| formula | symmetry | functional | result |
|---|---|---|---|
| tetragonal TaIrAl | I4mm | r2SCAN | volume-normalized absorption cross section of a small nanosphere in water (400–700 nm) 9.6 μm²/μm³; volume-normalized absorption cross section of a small nanosphere in water (700–1350 nm) 6.0 μm²/μm³ |
| BaSr2F8 | Immm | r2SCAN | volume scaling exponent of the magnetic moment 0.04; bulk modulus under hydrostatic loading 64.1 GPa |
| hexagonal LaMnNi₃Al | P6̄m2 | r2SCAN | average atomic basin volume of lanthanum from Bader analysis 20.9 Å^3; average atomic basin volume of manganese from Bader analysis 12.7 Å^3; average atomic basin volume of nickel from Bader analysis 17.2 Å^3; average atomic basin volume of aluminum from Bader analysis 8.6 Å^3 |
| trigonal Cs₂Ce₂Se₃S | P3m1 | r²SCAN+rVV10 | electron effective mass 3.70 m_0 |